Simulation summary

Rh6WV [P-6m2], Nb_V, 1 in 6 by HSE (remark: doubtful: it includes the strain energy of another functional's geometry) → substitution energy -0.77 eV
ζ-Sn3Cu10 [P63/m], As_Sn, 1 in 6 by GGA-PBEsol → substitution energy 0.51 eV
NbScAs [Fmmm] by SevenNet-l3i5 (machine-learned potential) → volume 19.0 Å³/atom
AlPtCa [Pnma] by WC (remark: doubtful: it includes the strain energy of another functional's geometry) → energy of formation -0.99 eV/atom